Computed values

formula & case & method & remark & Arrhenius Ea for molecular desorption at 250 °C [eV] & log10 of the molecular desorption rate constant in s⁻¹ at 150 °C & log10 of the molecular desorption rate constant in s⁻¹ at 250 °C & log10 of the molecular desorption rate constant in s⁻¹ at 350 °C \\
\hline
a-SiO2 slab with 4.1 surface OH per nm² & bis(ethylcyclopentadienyl)ruthenium adsorbed on a full inhibitor layer of trimethoxy(phenyl)silane (bound by SiPh(OMe)3 + H* → SiC8H11O2* + CH4O; 2.1 per nm²), less one molecule per cell,, 1.45 nm² cell & transition-state theory on optB88-vdW//r2SCAN+rVV10 & not checked against measurements; one patch of a glass that a learned potential made; the reference layer relaxed to a lower form; the slab has a lower form; with estimated vibrations & 1.16 & 4.4 & 7.1 & 8.8 \\